First-principles data

At the DFT-r2SCAN level, an O atom (neighbours Ga at 1.84 Å (which has 4 O), Zn at 1.96 Å (4 O), In at 2.04 Å (4 O); 2.08 Å from the defect) at an O vacancy (charge +1; the missing O was bonded to 2 In and 1 Ga; nearest metals In at 2.0 Å, In at 2.2 Å, Ga at 2.8 Å, Zn at 3.8 Å and Zn at 4.0 Å) in a-InGaZnO$_{4}$ at a low density of 5.53 g/cm³ (remark: not checked against measurements; a learned potential made the glass; this form is never the stable one in HSE06) shows a ¹⁷O a$_{iso}$ of -44.6 MHz, a principal ¹⁷O hyperfine coupling constant of smallest magnitude of -35.5 MHz, a ¹⁷O hyperfine coupling A$_{yy}$ (intermediate-magnitude principal value) of -35.6 MHz and a largest-magnitude principal component of the oxygen-17 hyperfine interaction of -62.8 MHz.